crystal  space group  theory  largest principal Born charge of Ti [e]
FeTi2O5  Cmcm  derived from Berry phases for the Born charges (r2SCAN+U)  6.07